Simulation summary

Formula, Symmetry, Theory, Density of states within about 0.2 eV of the Fermi level [states/eV per atom], Spin polarisation near the Fermi level [%], Largest spin moment on one atom [μB]
Al1 Co4 Ge1 Mn2, "P4/mmm, tetragonal", GGA-PBEsol, 0.403, 93.84, 2.806